Simulation summary

Within DD-PBE0 on r²SCAN geometries, an extra Na atom in hydrogenated amorphous silicon carbonitride (SiCN:H) with 21% H (charge +1, Fermi level at mid-gap, mean over cells' lowest sites) (remark: not checked against measurements; the glass is a bond-switching model; the guest binds to a flaw of the glass in some cells; the glass settled further in some cells) is found to have a solution energy relative to a free Na atom of -1.68 eV. One NH3 molecule in fluorosilicate glass (SiOF) with 7 atomic percent fluorine (model composition Si36F8O68) (lowest-energy site in one cell, centered 2.16 Å from the nearest atom of the pristine glass, shortest contact H–F 2.01 Å) was studied in r²SCAN+rVV10 (remark: not checked against measurements; the glass is a bond-switching model), where its solution energy E_sol (gas-phase reference, negative = bound) equals -0.47 eV and its zero-point energy correction to the solution energy equals 0.16 eV. Within DFT (r2SCAN), scandium interstitial in amorphous Si3N4 (charge q = +3, E_F − E_VBM = E_g/2, mean of the per-cell minimum-energy sites) (remark: not checked against measurements; a learned potential made the glass; the guest binds to a flaw of the glass in some cells; the glass settled further in some cells) is found to have a formation energy with μ_Sc = E(bulk Sc) of -0.33 eV and a solution energy relative to a free Sc atom of -4.34 eV. O trapped at a vacancy of Ti in TiAlN2 (I41/amd) (O next to 1 N and 1 Al, one Al atom moved from its own site to a site of Ti, host N displaced off the lattice sites, including the vacancy's formation, O taken from O2 gas, removed Ti referred to the pure element) was studied in r²SCAN+rVV10 on rescaled r²SCAN geometries (remark: not checked against measurements; a site further from the vacancy may bind it more), where its solution energy E_sol excluding zero-point energy equals 2.84 eV and its zero-point-corrected dissolution energy (zero-point term from r²SCAN) equals 2.89 eV. O_{i} in rhodium silicide (Pnma) (preferred site, O from H2O with H2 evolution) was studied in r²SCAN+rVV10 on rescaled r²SCAN geometries (remark: not checked against measurements), where its solution energy E_sol excluding zero-point energy equals 2.67 eV and its zero-point-corrected dissolution energy (zero-point term from r²SCAN) equals 2.46 eV. One HCl molecule in low-k organosilicate glass (SiCOH) with a 1:3 CH3:Si ratio (Si30C10O55H30 supercell) (lowest-energy site in one cell, centered 2.85 Å from the nearest atom of the pristine glass, shortest contact H–O 1.98 Å) was studied in r²SCAN on r²SCAN+rVV10 geometries (remark: not checked against measurements; the glass is a bond-switching model), where its solution energy E_sol (gas-phase reference, negative = bound) equals -0.22 eV. Within HSE06 on r²SCAN geometries, aluminum interstitial in amorphous SiO2 (charge q = +3, E_F − E_VBM = E_g/2, mean of the per-cell minimum-energy sites) (remark: not checked against measurements; a learned potential made the glass) is found to have a solution energy relative to a free Al atom of -0.39 eV. Within PBEsol on rescaled r²SCAN geometries, H trapped at a vacancy of Si in VSi2 (P6222) (H next to 2 V and 1 Si, including the vacancy's formation, H taken from H2 gas, removed Si referred to the pure element) (remark: not checked against measurements) is found to have a solution energy E_sol excluding zero-point energy of 2.23 eV and a zero-point-corrected dissolution energy (zero-point term from r²SCAN) of 2.26 eV. One HCl molecule in densified amorphous SiO2 (at one cell's lowest site, centred 2.78 Å from the nearest atom of the undisturbed glass, closest contact H to O 1.84 Å) was studied in r²SCAN+rVV10 (remark: not checked against measurements; the glass is a bond-switching model; for the intact gas, which may also react with the glass), where its solution energy E_sol (gas-phase reference, negative = bound) equals 0.00 eV and its zero-point energy correction to the solution energy equals 0.06 eV. One CO molecule in bridged organosilica glass (SiCOH) with 25% CH2 and 75% O bridges (simulated as Si32C16O48H32) (lowest-energy site in one cell, centered 3.36 Å from the nearest atom of the pristine glass, shortest contact C–H 2.92 Å) was studied in rev-vdW-DF2 on r²SCAN+rVV10 geometries (remark: not checked against measurements; the glass is a bond-switching model), where its solution energy E_sol (gas-phase reference, negative = bound) equals -0.29 eV. Within RPBE on r²SCAN geometries, Cu on Ru's site in RuAl (Pm-3m) (remark: not checked against measurements) is found to have a solution energy of Cu relative to bulk Cu and bulk Ru of 0.23 eV. Within RPBE on r²SCAN geometries, W on Ti's site in Ti3SiC2 (P63/mmc) (the lowest of the inequivalent sites) (remark: not checked against measurements) is found to have a solution energy of W relative to bulk W and bulk Ti of 1.00 eV. Mo_{Nb} in diniobium nitride (P-31m) (rich limits from the elemental reference phases or the onset of spontaneous vacancy formation, neglecting secondary compound phases) was studied in DFT (r2SCAN) (remark: not checked against measurements), where its solution energy of Mo under Nb-rich conditions, relative to bulk Mo equals 1.10 eV and its solution energy of Mo under N-rich conditions, relative to bulk Mo equals -0.48 eV. Ge_{Si} in nickel monosilicide (Pnma) (rich limits from the elemental reference phases or the onset of spontaneous vacancy formation, neglecting secondary compound phases) was studied in PBEsol on r²SCAN geometries (remark: not checked against measurements), where its solution energy of Ge under Ni-rich conditions, relative to bulk Ge equals -0.65 eV and its solution energy of Ge under Si-rich conditions, relative to bulk Ge equals 0.53 eV. Co_{V} in vanadium nitride (P-6m2) was studied in RPBE on r²SCAN geometries (remark: not checked against measurements), where its solution energy of Co relative to bulk Co and bulk V equals 3.30 eV. Within RPBE on rescaled r²SCAN geometries, interstitial C in Pd (Fm-3m) (most stable site, C next to 6 Pd, C taken from CH4 with release of H2) (remark: the same calculation in r2SCAN missed its lab check on heats of solution; run without spin, though r2SCAN would give the crystal moments) is found to have a solution energy E_sol excluding zero-point energy of 1.83 eV and a zero-point-corrected dissolution energy (zero-point term from r²SCAN) of 1.28 eV.